hydroxyl-covered monoclinic ZrO2(-111) with a bridging OH density of 4.5 × 10¹⁴ cm⁻², Ta atom (bonded to 5 N, and to O of the surface) of intact adsorbed Ta(NMe2)5, at a coverage of 0.75/nm²
functional: r2SCAN+rVV10
remark: at best metastable, as a reacted form is lower; a bond of the surface opens
distance from Ta to its nearest bonded N neighbour: 2.01 Å
maximum bond distance r_max(Ta–N): 2.13 Å
Ta–O(surf) bond length: 2.19 Å
z − z(top heavy atom of the adsorbate-free surface): 2.9 Å